Simulation summary

Cu3Ti2Ta2O12 (C2/m) by r²SCAN+U -> avg. Bader charge (Cu) 1.24 e, avg. Bader charge (Ti) 2.43 e, avg. Bader charge (Ta) 3.05 e, avg. Bader charge (O) -1.22 e
LaPt2Ga3 (Cmcm) by r²SCAN -> avg. Bader charge (La) 1.52 e, avg. Bader charge (Pt) -1.15 e, avg. Bader charge (Ga) 0.26 e
PbNiTeO6 (P-31c) by r²SCAN+U -> avg. Bader charge (Pb) 2.18 e, avg. Bader charge (Ni) 1.44 e, avg. Bader charge (Te) 3.38 e, avg. Bader charge (O) -1.17 e
Na2In3Ge (Cm) by r²SCAN -> avg. Bader charge (Na) 0.82 e, avg. Bader charge (In) -0.24 e, avg. Bader charge (Ge) -0.91 e
barium amide (Ba(NH2)2) (I41/amd) by r²SCAN -> avg. Bader charge (Ba) 1.56 e, avg. Bader charge (N) -1.35 e, avg. Bader charge (H) 0.28 e
NiGeO3 (Pmma) by r²SCAN+U -> avg. Bader charge (Ni) 1.37 e, avg. Bader charge (Ge) 2.45 e, avg. Bader charge (O) -1.27 e
BaLaCuTe3 (Pnma) by r²SCAN+rVV10 -> avg. Bader charge (Ba) 1.42 e, avg. Bader charge (La) 1.72 e, avg. Bader charge (Cu) 0.16 e, avg. Bader charge (Te) -1.10 e
Ti3Pd4As4 (Pm) by r²SCAN -> avg. Bader charge (Ti) 1.48 e, avg. Bader charge (Pd) -0.42 e, avg. Bader charge (As) -0.69 e
copper(I) bromide (CuBr) (P63/mmc) by r²SCAN -> avg. Bader charge (Cu) 0.50 e, avg. Bader charge (Br) -0.50 e
MgNi2In (P63/mmc) by r²SCAN -> avg. Bader charge (Mg) 1.57 e, avg. Bader charge (Ni) -0.82 e, avg. Bader charge (In) 0.08 e
LiAg2IBr2 (Cmc21) by r²SCAN+rVV10 -> avg. Bader charge (Li) 0.89 e, avg. Bader charge (Ag) 0.45 e, avg. Bader charge (I) -0.57 e, avg. Bader charge (Br) -0.61 e
BaH4I2O10·2H2O (C2/c) by r²SCAN -> avg. Bader charge (Ba) 1.73 e, avg. Bader charge (H) 0.64 e, avg. Bader charge (I) 3.59 e, avg. Bader charge (O) -1.17 e
Ti5ZnIn4 (P4/mmm) by r²SCAN -> avg. Bader charge (Ti) 0.90 e, avg. Bader charge (Zn) -1.12 e, avg. Bader charge (In) -0.85 e
HfNbN (P3m1) by r²SCAN -> avg. Bader charge (Hf) 1.44 e, avg. Bader charge (Nb) 0.42 e, avg. Bader charge (N) -1.85 e
LaMgAuAl2 (Imm2) by r²SCAN -> avg. Bader charge (La) 1.47 e, avg. Bader charge (Mg) 1.49 e, avg. Bader charge (Au) -2.76 e, avg. Bader charge (Al) -0.10 e
Rb4ScSbCl12 (P4/mmm) by r²SCAN+rVV10 -> avg. Bader charge (Rb) 0.88 e, avg. Bader charge (Sc) 2.01 e, avg. Bader charge (Sb) 2.33 e, avg. Bader charge (Cl) -0.65 e
C8H20F6N4O6PRh2 (P-1) by r²SCAN+rVV10 -> avg. Bader charge (N) -1.25 e, avg. Bader charge (H) 0.26 e, avg. Bader charge (Rh) 1.17 e, avg. Bader charge (C) 0.70 e, avg. Bader charge (P) 4.00 e, avg. Bader charge (O) -1.18 e
barium cuprate (BaCuO2) (C2/m) by r²SCAN+U -> avg. Bader charge (Ba) 1.61 e, avg. Bader charge (Cu) 0.75 e, avg. Bader charge (O) -1.18 e
MnCu3Zn4 (Pmma) by r²SCAN -> avg. Bader charge (Mn) 0.49 e, avg. Bader charge (Cu) -0.20 e, avg. Bader charge (Zn) 0.03 e
Y3S4 (Cmmm) by r²SCAN -> avg. Bader charge (Y) 1.93 e, avg. Bader charge (S) -1.44 e
Cu3CoS4 (I-42m) by r²SCAN -> avg. Bader charge (Cu) 0.64 e, avg. Bader charge (Co) 0.87 e, avg. Bader charge (S) -0.70 e
TiV3Se8 (R-3m) by r²SCAN+rVV10 -> avg. Bader charge (Ti) 1.66 e, avg. Bader charge (V) 1.40 e, avg. Bader charge (Se) -0.73 e
La2CuInSe5 (Pnma) by r²SCAN -> avg. Bader charge (La) 1.84 e, avg. Bader charge (Cu) 0.36 e, avg. Bader charge (In) 1.23 e, avg. Bader charge (Se) -1.05 e
C12H9MnO3S (P21/m) by r²SCAN+rVV10 -> avg. Bader charge (Mn) 1.05 e, avg. Bader charge (H) 0.06 e, avg. Bader charge (C) 0.14 e, avg. Bader charge (O) -1.22 e, avg. Bader charge (S) 0.31 e
AgCuSbTe3 (P21/m) by r²SCAN+rVV10 -> avg. Bader charge (Ag) 0.17 e, avg. Bader charge (Cu) 0.15 e, avg. Bader charge (Sb) 0.52 e, avg. Bader charge (Te) -0.28 e
Ba3Au8Ga3 (C2/m) by r²SCAN -> avg. Bader charge (Ba) 1.36 e, avg. Bader charge (Au) -0.69 e, avg. Bader charge (Ga) 0.48 e
Rb2CeSb2O6 (C2/m) by r²SCAN+rVV10 -> avg. Bader charge (Rb) 0.83 e, avg. Bader charge (Ce) 2.44 e, avg. Bader charge (Sb) 1.79 e, avg. Bader charge (O) -1.28 e
Rb4BaPu3O12 (R-3) by r²SCAN+U -> avg. Bader charge (Rb) 0.86 e, avg. Bader charge (Ba) 1.63 e, avg. Bader charge (Pu) 2.68 e, avg. Bader charge (O) -1.09 e
Gd2Zn2SbAsO2 (P4mm) by r²SCAN -> avg. Bader charge (Gd) 2.04 e, avg. Bader charge (Zn) 0.43 e, avg. Bader charge (Sb) -1.00 e, avg. Bader charge (As) -1.19 e, avg. Bader charge (O) -1.38 e
K4ZrS4 (P-1) by r²SCAN+rVV10 -> avg. Bader charge (K) 0.82 e, avg. Bader charge (Zr) 2.05 e, avg. Bader charge (S) -1.33 e
Y2AgIn3 (P3m1) by r²SCAN -> avg. Bader charge (Y) 1.58 e, avg. Bader charge (Ag) -1.02 e, avg. Bader charge (In) -0.72 e
marcasite-type OsP2 (Pnnm) by r²SCAN -> avg. Bader charge (Os) 0.15 e, avg. Bader charge (P) -0.08 e